DFT results

- Na2AgNbSe4 in I-42m: HSE06 computed energy gap 1.71 eV
- BaCa6Mg in R-3m: r2SCAN G-modulus 6.3 GPa, tensile modulus 16.6 GPa, transverse contraction ratio 0.33, crystal density 1.97 g/cm^3, K 15.8 GPa, universal elastic anisotropy index 10
- C10H12N4O5 in P-1: r²SCAN+rVV10 electron effective mass along an axis tilted 28 degrees from [101] 4.3 m0, electron effective mass m* along a direction tilted 22° from the reciprocal axis b* 6.6 m0, electron effective mass along an axis tilted 21 degrees from [10−1] 21 m0
- KCeUS4 in Imma: r²SCAN+rVV10 shifted to the HSE06 gap computed absorption edge offset above Eg 0.14 eV, direct-transition absorption onset at α = 10 × 10⁴ cm⁻¹ 3.27 eV, absorption coefficient at 589 nm from direct transitions 0.00 per μm, η_max of an ideal 0.5 μm thick solar cell (direct transitions only) 7.8 %
- MgPt5Ga in P4/mmm: r2SCAN volume-specific absorption cross-section σ_abs/V of a small sphere in H₂O (400–700 nm) 14 μm²/μm³, volume-specific absorption cross-section σ_abs/V of a small sphere in H₂O (700–1350 nm) 4.5 μm²/μm³
- CaY3Mg8 in P3m1: r2SCAN shortest Mg–Mg bond length 2.96 angstrom, Y–Mg nearest-neighbor distance 3.50 angstrom, Ca–Mg nearest-neighbor distance 3.57 angstrom
- SrAgBiF6 in P42nm: r²SCAN shifted to the HSE06 gap + SOC direct-transition absorption onset at α = 1 × 10⁴ cm⁻¹ 4.61 eV, computed absorption edge offset above Eg 0.10 eV, direct-transition absorption onset at α = 10 × 10⁴ cm⁻¹ 4.79 eV, absorption coefficient at 589 nm from direct transitions 0.00 per μm, η_max of an ideal 0.5 μm thick solar cell (direct transitions only) 0.0 %
- Li4Y3MnSe8 in R-3m: r2SCAN computed energy gap Eg in the insulating spin channel 1.84 eV